First-principles data

Calculations on the dissociation of adsorbed TiCl4 into adsorbed TiCl3 and Cl on the Ti-covered, Al-terminated Al3Ti(110) surface (17.9 Ti nm⁻²) (surface cell area 1.4 nm²) with rev-vdW-DF2 (remark: the surface itself rearranges) yield a breaking Ti-Cl bond distance at the TS of 3.02 Å, an absolute value of the transition-state imaginary frequency, frozen slab of 59 cm-1, a Q_ads^TS (Bader, net) of -2.21 e and a zero-point energy correction to the forward activation energy of -0.01 eV.
With rev-vdW-DF2, we obtain for the reaction Ti(N(CH3)2)2Cl* → Ti(N(CH3)2)2* + Cl* on Si/Ti-terminated C54-TiSi2(131) (axes a < b < c) (remark: the barrier may be too low, as DFT didn't follow the whole path) a breaking Ti-Cl bond distance at the TS of 3.86 Å, an absolute value of the transition-state imaginary frequency, frozen slab of 34 cm-1, a Q_ads^TS (Bader, net) of -0.10 e and a zero-point energy correction to the forward activation energy of -0.06 eV.